At the r2SCAN+rVV10 level, C1 Nb1 Ti1 in No. 156 (P3m1 atomic arrangement with 25% mixed pairs) (remark: doubtful: it includes the strain energy of another functional's geometry) shows an energy relative to the P-3m1 order with 12% unlike pairs of 9.540 meV/atom.
According to DFT-HSE06, ordered InP0.5As0.5 in No. 164 (P-3m1 atomic arrangement with 25% mixed pairs) (remark: doubtful: it includes the strain energy of another functional's geometry) has an energy relative to the P-3m1 order with 12% unlike pairs of -0.159 meV/atom.